Computed values

| formula | case | functional | remark | log10(k_reverse [s⁻¹]) at 125 °C, incl. ZPE | log10(k_reverse [s⁻¹]) at 400 °C, incl. ZPE |
|---|---|---|---|---|---|
| dangling bond on a Si atom bonded to three O atoms, near the interface of nitrided SiO2 on Si0.75Ge0.25(110) strained to Si | 6.1 Å into the amorphous SiO2 from interface 1, total charge 0, reaction: Si• + H2O → Si-OH + H | RPBE + transition-state theory with a kT/h prefactor | one path at one site in one model; the bonds that change differ from those named; only one step of a longer route, starting from an intermediate; the products have a lower arrangement; not checked against measurements | 4.9 | 8.4 |